The (110) surface of PaNiSn (F-43m) was studied in r2SCAN, where its surface formation energy equals 1.51 J/m².
Within r2SCAN+U, aluminum molybdenum oxide (AlMoO<sub>3</sub>) (P6<sub>3</sub>/mmc, hexagonal) is found to have an energy gain ΔE of the lowest spin order identified, collinear or noncollinear, vs. the candidate's own order of 0.0 meV per magnetic atom, an energy gain of noncollinear order at fixed geometry of 10.1 meV per magnetic atom, a noncollinear stabilization energy relative to the most stable collinear configuration of 0.0 meV per magnetic atom, a noncoplanar stabilization energy relative to the most stable coplanar or collinear spin configuration of 0.0 meV per magnetic atom, a stabilization energy of the lowest collinear or noncollinear state relative to the ferromagnet of 81 meV per magnetic atom and a magnetization allowing for noncollinear spins of 0.00 T.
Within r2SCAN+rVV10, chromium tin selenide (Cr<sub>2</sub>SnSe<sub>5</sub>) (Cmc2<sub>1</sub>, orthorhombic) is found to have a max. atomic moment of 2.90 μ_B, a magnetization of 0.00 T and a FM stabilisation energy against the most favourable competing order of -9 meV per magnetic atom.
Within r2SCAN+rVV10, molybdenum manganese arsenide (MoMn<sub>2</sub>As<sub>2</sub>) (C2/m, monoclinic) (remark: the magnetic order is undecided) is found to have a net magnetic moment μ of 0.00 μB per atom.
Within r2SCAN, the (010) surface of Ba2SrCu3O7 (Pmmm) is found to have a surface formation energy of 0.92 J/m².
the intermetallic Fe<sub>3</sub>Co<sub>2</sub>Be (110) surface (P4/mmm, tetragonal) was studied in r2SCAN, where its surface formation energy equals 2.54 J/m².
C<sub>3</sub>Ga<sub>2</sub>Hf<sub>2</sub>InMn<sub>4</sub> (Cmcm, orthorhombic) was studied in r2SCAN, where its calculated density equals 8.99 g/cc, its decomposition energy ΔE<sub>d</sub> (compound minus competing phases) equals 136 meV/atom, its cohesive energy E<sub>c</sub> equals 5.05 eV/atom and its density of states at the Fermi energy equals 0.34 per eV per atom.
PdGaS3 (Pnnm) was studied in r2SCAN+rVV10, where its calculated density equals 4.41 g/cc, its decomposition energy ΔE<sub>d</sub> (compound minus competing phases) equals 49 meV/atom and its cohesive energy E<sub>c</sub> equals 3.90 eV/atom.
Within r2SCAN, MgAlBO4 (Pnma) is found to have an E<sub>f</sub> of -3.03 eV/atom.
CoWO3(SeO4) (P21) was studied in r2SCAN+U+rVV10, where its net magnetic moment μ equals 0.00 μB per atom.
Within r2SCAN, the (10-14) surface of BaCO3 (R-3c) is found to have a surface formation energy of 0.20 J/m².
Within r2SCAN, a (112)-oriented surface of manganese beryllium arsenide (Mn<sub>2</sub>BeAs<sub>2</sub>) (P4<sub>2</sub>/nmc, tetragonal) (remark: may be polar) is found to have a surface formation energy of 1.01 J/m².
Within r2SCAN+U, Mg10NbV5O16 (Cm) is found to have a calculated density of 4.53 g/cc and a decomposition energy ΔE<sub>d</sub> (compound minus competing phases) of 73 meV/atom.
lithium bismuth selenide (LiBiSe<sub>2</sub>) (P3m1, trigonal) was studied in r2SCAN+rVV10, where its mean atomic volume equals 26.1 Å³ per atom.
CClN (Pmmn, orthorhombic) was studied in r2SCAN+rVV10, where its net magnetic moment μ equals 0.00 μB per atom.
Within r2SCANh, lithium magnesium aluminum phosphide (Li<sub>7</sub>Mg<sub>7</sub>AlP<sub>8</sub>) (F-43m, cubic) is found to have a calculated density of 1.96 g/cc.
Mn3Se2S (Cmc21) was studied in r2SCAN+rVV10, where its E<sub>f</sub> equals -0.97 eV/atom.
Within r2SCAN, titanium chromium boride (TiCrB<sub>4</sub>) (P6/mmm, hexagonal) (spin polarization neglected) is found to have an E<sub>f</sub> of -0.66 eV/atom.
Within r2SCAN, intermetallic YCo<sub>3</sub>Ag<sub>3</sub> (P4/nmm, tetragonal) is found to have a calculated electronic band gap of 0.00 eV.
Within HSE06, Ga<sub>2</sub>SSe (R3m, rhombohedral) is found to have a calculated minimum vertical gap between the valence and conduction bands of 2.22 eV.
Within the RPA on a reaction (on r2SCAN's orbitals, with some energies from r2SCAN+rVV10), niobium sulfide (Nb<sub>4</sub>S<sub>5</sub>) (R3m, rhombohedral) (reaction: anode_Li) (remark: from its rivals) is found to have a V<sub>avg</sub> (RPA, vs. Li, lower cutoff 0.05 V) of 1.23 V.
Within r2SCAN, the low-temperature AsLi<sub>3</sub>O<sub>4</sub> (010) surface is found to have a surface formation energy of 0.54 J/m².
Cu<sub>4</sub>O<sub>4</sub>SSe (P4/nbm, tetragonal) was studied in r2SCAN+rVV10, where its E<sub>f</sub> equals -0.65 eV/atom.
intermetallic CoPdCu<sub>6</sub> (Fm-3m, cubic) was studied in r2SCAN, where its max. atomic moment equals 1.90 μ_B, its magnetization equals 0.00 T, its absolute value of the spin polarization at E<sub>F</sub> equals 0.00 % and its FM stabilisation energy against the most favourable competing order equals -6 meV per magnetic atom.
Within HSE06, sodium barium iodide (Na<sub>6</sub>BaI<sub>8</sub>) (Fm-3m, cubic) is found to have a calculated minimum vertical gap between the valence and conduction bands of 4.57 eV.
BErH<sub>6</sub> (Pmmn, orthorhombic) was studied in r2SCAN+rVV10, where its calculated density equals 4.59 g/cc and its decomposition energy ΔE<sub>d</sub> (compound minus competing phases) equals 37 meV/atom.
Within r2SCAN, NaCo3Ru4O12 (Im-3) is found to have a mean atomic volume of 10.1 Å³ per atom.
palladium gallium fluoride (PdGaF<sub>7</sub>) (Imma, orthorhombic) was studied in r2SCAN+rVV10, where its E<sub>f</sub> equals -2.02 eV/atom.
intermetallic TiRu<sub>2</sub> (P2<sub>1</sub>/m, monoclinic) was studied in r2SCAN, where its E<sub>f</sub> equals -0.53 eV/atom.
Within r2SCAN, beryllium oxide (BeO) (Fdd2, orthorhombic) is found to have an E<sub>f</sub> of -2.73 eV/atom. Experimentally, BeO (bromellite, P63mc) has a formation enthalpy of -609.4 kJ/mol, or -3.158 eV/atom (298.15 K).
FeO(O2) (Imma) was studied in HSE06 (remark: the magnetic order is undecided), where its net magnetic moment μ equals 0.00 μB per atom.
the S<sub>8</sub>SiV<sub>4</sub> (100) surface (F-43m, cubic) was studied in r2SCAN, where its VBM depth below vacuum equals 5.24 eV.